r2SCAN+rVV10 gives a fcc Pt(111)/delafossite PtCoO₂(0001) junction a work of interfacial separation of 5.30 J/m², a closest atomic contact across the interface of 2.78 Å and a contact potential difference (CPD) of 0.537 eV.
r2SCAN+rVV10 predicts that Pmn21 Cu2MgSiS4(010) on P42/nmc ZrO2(101), fit 2 has a work of interfacial separation of 0.760 J/m², a closest atomic contact across the interface of 2.02 Å and an interface dipole of 0.637 eV.
r2SCAN with HSE06 band edges gives the V/a-SiO₂ interface (remark: a learned potential made the glass; doubtful) a ΦBp of 5.30 eV.
DFT (r2SCAN) predicts that RhSi/CdTe(001) has a γ_int of 1.16 J/m².
r2SCAN+rVV10 gives a bcc Li(110)/NiAs-type RhTe(10-10) junction a work of interfacial separation of 1.98 J/m², a closest atomic contact across the interface of 2.61 Å and a contact potential difference (CPD) of -1.52 eV.
r2SCAN+rVV10 gives Cu(111) on HfSiO₄(100) (remark: this method failed a lab check: a work of adhesion's change between two substrates) a work of separation (WoS) of 0.890 J/m², a work of adhesion (lesser of the work of separation and twice the metal surface energy) of 0.891 J/m² and an equilibrium contact angle of 121 deg.
r2SCAN+rVV10 with HSE06 band edges gives the tetragonal Ba₄As₂O(001)/tetragonal SrMoO₄(001) heterojunction a hole barrier from the film into the substrate of 4.10 eV and an electron barrier from the substrate into the film of 0.0531 eV.
r2SCAN+rVV10 predicts that a cubic GaAs(111)B/hexagonal BaAgP(0001) junction has a work of interfacial separation of 1.41 J/m², a closest atomic contact across the interface of 2.34 Å and an interface dipole of 3.04 eV.
r2SCAN+rVV10 with HSE06 band edges gives B2 HoRh(111) on top of trigonal Ge₂As₂Te₅(0001) (remark: this method failed a lab check: a barrier's change between two metals on one substrate; 4f levels left out) a ΦBn of 0.337 eV and a ΦBp of 0.115 eV.
r2SCAN+rVV10 with HSE06 band edges predicts that the orthorhombic Ta₃I₇(001)/kesterite Cu₂ZnSnS₄(001) heterojunction, lattice match 2 has a hole barrier from the film into the substrate of -0.337 eV and an electron barrier from the substrate into the film of -0.424 eV.
r2SCAN+rVV10 gives a hexagonal PtSn(10-11)/monoclinic Pt₆Si₅(001) junction a work of interfacial separation of 2.68 J/m², a closest atomic contact across the interface of 2.37 Å and a contact potential difference (CPD) of -0.306 eV.
r2SCAN+rVV10 with HSE06 band edges gives the wurtz-kesterite Ag₂ZnSiS₄(010)/monoclinic BiVO₄(110) heterojunction, lattice match 2 a hole barrier from the film into the substrate of 1.00 eV and an electron barrier from the substrate into the film of 0.846 eV.
r2SCAN+rVV10 predicts that a hexagonal Mg(0001)/monoclinic Ta₂Te₃(20-1) junction has a work of interfacial separation of 0.582 J/m², a closest atomic contact across the interface of 2.86 Å and a contact potential difference (CPD) of -0.968 eV.
r2SCAN+rVV10 with HSE06 band edges gives the 2D heterostructure GeBi₂Te₄/HfNCl (remark: this method failed a lab check: barrier for holes) a hole barrier from the bottom layer into the top layer of -2.17 eV.
r2SCAN+rVV10 predicts that Pm-3m KMgF3(100) on Fd-3m Ge(100), fit 4 has a work of interfacial separation of 0.303 J/m², a closest atomic contact across the interface of 1.94 Å and an interface dipole of -0.622 eV.
r2SCAN+rVV10 with HSE06 band edges predicts that the tetragonal PtS(101)/tetragonal SrO₂(001) heterojunction has a hole barrier from the film into the substrate of 2.33 eV and an electron barrier from the substrate into the film of -0.812 eV.
r2SCAN+rVV10 gives a rhombohedral RhF₃(10-14)/cubic SrF₂(110) junction a work of interfacial separation of 1.66 J/m², a closest atomic contact across the interface of 1.96 Å and an interface dipole of 2.29 eV.
r2SCAN+rVV10 gives a rhombohedral Sr₂NI(0001)/chalcopyrite MgGeAs₂(110) junction a work of interfacial separation of 0.254 J/m², a closest atomic contact across the interface of 2.81 Å and an interface dipole of -0.310 eV.
r2SCAN+rVV10 with HSE06 band edges gives cubic LuMg(110) on top of cubic Sc₄C₃(110) (remark: this method failed a lab check: a barrier's change between two metals on one substrate) a ΦBn of 0.875 eV and a ΦBp of 0.0944 eV.
r2SCAN+rVV10 predicts that an orthorhombic Cu₃Ge(100)/monoclinic HfSe₃(001) junction (remark: this method failed a lab check: work of separation) has a work of interfacial separation of 0.753 J/m².
r2SCAN+rVV10 with HSE06 band edges predicts that the cubic IrP₃(100)/orthorhombic CaZrO₃(010) heterojunction has a hole barrier from the film into the substrate of 3.64 eV and an electron barrier from the substrate into the film of -1.30 eV.
r2SCAN+rVV10 with HSE06 band edges predicts that the cubic InP(111)B/rhombohedral InSe(0001) heterojunction has a hole barrier from the film into the substrate of 1.09 eV and an electron barrier from the substrate into the film of 1.35 eV.
hybrid DFT (HSE06) predicts that In₃TlSe₄ (space group #97) has a theoretical direct band gap of 0.75 eV and a theoretical Eg^SOC of 0.64 eV.
HSE06+SOC gives the In₀.₆₂₅Al₀.₃₁₂₅Ga₀.₀₆₂₅As/Ga₀.₄₃₇₅Al₀.₅₆₂₅Sb heterojunction, coherently strained to (001)-oriented GaSb an electron barrier from the first layer into the second layer of 0.967 eV, a hole barrier from the first layer into the second layer of -0.410 eV, a theoretical Eg(first layer) of 0.675 eV and a theoretical Eg(second layer) of 1.23 eV.
r2SCAN+rVV10 with HSE06 band edges predicts that NiAs-type RhTe(10-11) on top of tetragonal Ca₄As₂O(101) (remark: this method failed a lab check: a barrier's change between two metals on one substrate) has a ΦBn of 1.21 eV and a ΦBp of 0.652 eV.
r2SCAN+rVV10 gives a hexagonal TaS₂(0001)/hexagonal MoS₂(0001) junction (remark: this method failed a lab check: work of separation) a work of interfacial separation of 0.418 J/m².
r2SCAN+rVV10 with HSE06 band edges predicts that the HfO₂(010) (Pbca)/orthorhombic CsCuO(100) heterojunction, lattice match 2 has a hole barrier from the film into the substrate of -3.11 eV and an electron barrier from the substrate into the film of 0.713 eV.
r2SCAN+rVV10 gives an orthorhombic TiSi(110)/cubic CaS(100) junction a closest atomic contact across the interface of 2.45 Å and an interface dipole of 0.979 eV.
DFT (r2SCAN) predicts that Tc3Ir on amorphous ZrO2 (remark: a learned potential made the glass) has a work function of the metal surface exposed by separating the interface of 4.40 eV and a work of separation with slabs frozen at the interface geometry of 2.62 J/m².
r2SCAN with HSE06 band edges gives TaN/Ga₂AsP(001) (remark: this method failed a lab check: a barrier's change between two contacts on one III–V crystal; this method failed a lab check: a barrier's change between two nitrides or other such compounds on Si or Ge) a ΦBn of 1.52 eV and a ΦBp of 0.288 eV.
r2SCAN+rVV10 predicts that a MAX-phase Ti₂AlN(0001)/orthorhombic Ag₂SeO₄(001) junction has a closest atomic contact across the interface of 1.95 Å and an interface dipole of -0.366 eV.
r2SCAN+rVV10 gives a tetragonal Zr₂Si(101)/hexagonal TaSi₂(0001) junction a work of interfacial separation of 3.57 J/m², a closest atomic contact across the interface of 2.45 Å and a contact potential difference (CPD) of -0.933 eV.